DFT results

α-Al2O3 in R-3c, C-Zn pair (C(O)–Zn(Al)), net charge +1 e by r²SCAN (remark: such values missed their lab check) => initial-state chemical shift of the oxygen 1s binding energy for one atom 1.9 Å from the centre of the defect, referenced to the perfect lattice 1.87 eV, initial-state chemical shift of the oxygen 1s binding energy for one atom 2.3 Å from the centre of the defect, referenced to the perfect lattice 2.32 eV, initial-state chemical shift of the oxygen 1s binding energy for one atom 2.4 Å from the centre of the defect, referenced to the perfect lattice -0.32 eV, initial-state chemical shift of the oxygen 1s binding energy for one atom 2.5 Å from the centre of the defect, referenced to the perfect lattice 0.11 eV, initial-state O 1s ΔBE referenced to the defect-free host (1 atom, distance to defect center 2.8 Å, algebraic minimum over 2 nonequivalent sites at that distance) 0.20 eV, initial-state ΔEB(O 1s) w.r.t. perfect crystal (one atom at r = 2.8 Å from defect center, higher-valued of 2 site types at this r) 0.79 eV
the aqueous cleavage of the Cd-Te bond of Cd(OH)(H2O)2-TeH (a cluster model of CdTe) by OH⁻, 3 further explicit waters, etchant at 1 mol/L, hydrolysis by B3LYP-D4/C-PCM (remark: this method missed its lab check; the metal has fewer neighbors than in many solids, so may react far more easily than its film; the metal may hold too few waters; ωB97M-V's barriers on metals are below measured ones) => rise in G at 25 °C evaluated between the same two points as the ωB97M-V barrier 62.7 kJ/mol
atomic O adsorbed on Si-terminated tetragonal WSi2(112) precovered with 12.9 O per nm², 1.24 nm² cell by rev-vdW-DF2 (remark: the surface itself rearranges; the layer rearranges into a higher form than its reference, and a lower one may exist; may include a further rebuilding of the surface) => minimum adsorbate–surface O–Si distance 1.65 Å
amorphous indium gallium zinc oxide with an atomic ratio of In:Ga:Zn = 1:4:1, Ga atom (with a share of the trapped electrons; neighbours O at 1.91, 1.93 and 1.97 Å; nearest metal Zn at 2.56 Å; 3.16 Å from the defect) at interstitial H (charge -1; as a hydroxyl; nearest metals Ga at 2.4 Å, Ga at 2.6 Å, Zn at 2.7 Å, Ga at 2.8 Å and In at 3.0 Å) by HSE06 on r²SCAN geometries (remark: such values missed their lab check; a learned potential made the glass; it may ionize in a larger cell; metals trap two of the electrons, and in HSE06 such forms are almost never as stable as charge +1) => NQCC C_Q for Ga-71 -17.5 MHz, ηQ 0.33
adsorbed atomic N on Al-terminated NiAl(100) by r²SCAN+rVV10//rev-vdW-DF2 (remark: the same calculation in rev-vdW-DF2 missed its lab check) => formation energy relative to NH3(g) and H2(g) -0.67 eV
Si(110):H (1 H per top Si), etch step (*Si)(*SiH)2Si• + FNO(g) → (*Si)(*SiH)2SiF + NO(g) (the dangling bond taking F from FNO), 1.25 nm² surface cell by HSE06-D3(BJ)//r²SCAN+rVV10 (remark: this method missed its lab check on barriers; other bonds change too; semilocal DFT tends to lower or remove radicals' barriers) => ΔETS vs. isolated reactants -0.97 eV
a 2-atom Sb cluster on Pt(111), lowest flat-lying form by r²SCAN+rVV10 (remark: the program warned about an electronic state) => smallest Sb-Sb separation within the cluster 3.35 Å, shortest bond length to surface Pt 2.53 Å, overall charge state of the cluster from Bader charge analysis 1.44 e, cluster-projected net spin moment, Hirshfeld scheme 0.0 μB, cluster adhesion energy referenced to the unrelaxed gas-phase cluster in its supported shape (positive means bound) 8.36 eV
gas-phase DEA channel CuCl(NH3) + e⁻ → Cu(NH3)⁻ (as loosely bound fragments) + Cl by PBE0-D3(BJ)//ωB97X-D3(BJ) (remark: not checked against measurements) => thermochemical threshold at 0 K 4.06 eV